Simulation summary

1. a free-standing (101) film of 6 cation layers cut from tetragonal (P42/nmc) ZrO2, indexed on a 3.6 × 3.6 × 5.2 Å cell, bare, doped with 1 Al for Zr and 1 interstitial H per 45 Å² cell, dopants in the middle layers: LDA on r2SCAN+rVV10 geometries (remark: not checked against measurements; the doped film is only metastable) dopant solution energy (sources: corundum and H₂O, sink: monoclinic ZrO₂) 1.178 eV per Al, magnitude of the doping-induced change in the vacuum-level step 0.10 eV
2. vacuum-separated HfO₂ (101) slab containing 6 cation planes and constructed from the tetragonal structure (space group P42/nmc), indexed using lattice parameters 3.6, 3.6 and 5.2 Å, nothing adsorbed, 2 Al-for-Hf substitution(s) with 1 O vacancy per 45 Å² cell, dopants at the film center: r2SCAN+rVV10 (remark: not checked against measurements; the doped film is only metastable) E_sol (α-Al2O3 and m-HfO₂ references) 1.191 eV per Al, magnitude of the doping-induced change in the vacuum-level step 0.10 eV